Computed values

methyl-functionalized amorphous SiO2 (model of SiOCH) with 2.8 Si-CH3/nm² and 1.4 OH/nm², reaction O-H* + HfI4 → O-HfI3* + HI, 1.45 nm² cell, gas at 10 Pa by transition-state theory on r2SCAN+rVV10 (remark: not checked against measurements; one patch of a glass that a learned potential made; the slab may have a lower form) -> kB T² d ln k_des/dT for the gaseous product at 250 °C 0.29 eV, log10(ν_des / s⁻¹) of the gaseous product at 250 °C 13.9, decadic logarithm of the rate constant for release of the gaseous product from the surface in s⁻¹ at 250 °C 11.1
amorphous HfO2 film surface with an areal OH density of 6.7/nm², reaction Mo(C6H6)2 → Mo(C6H6)* + C6H6, 1.19 nm² cell, gas at 10 Pa by transition-state theory on HSE06-D3(BJ)//r2SCAN+rVV10 (remark: not checked against measurements; its electronic state is in doubt; one patch of a glass that a learned potential made) -> kB T² d ln k_des/dT for the gaseous product at 250 °C 0.55 eV, decadic logarithm of the rate constant for release of the gaseous product from the surface in s⁻¹ at 250 °C 9.8